Calculated properties

With rev-vdW-DF2//r2SCAN+rVV10, we obtain for the reaction Cl* + H* → HCl(g) (recombinative desorption) at the two atoms of one dimer (Si-Cl and Si-H) on otherwise clean Si(001)-2×1, calculated in a cell of four dimers (lateral cell area of 1.18 nm²) (remark: r2SCAN+rVV10 missed its lab check on barriers; no saddle was found) a forward activation energy of 2.66 eV.

Calculations on the aqueous half-reaction [Cu(C6H4NO2)(H2O)4]⁺ + e⁻ ⇌ [Cu(C6H4NO2)(H2O)] + 3 H2O (ligand, in any protonation state: picolinate) with ωB97M-V/SMD//B3LYP-D4 with 12 explicit outer waters (remark: the method's mean absolute error on like measurements is 0.19 V) yield a standard half-cell reduction potential versus SHE of -0.05 V.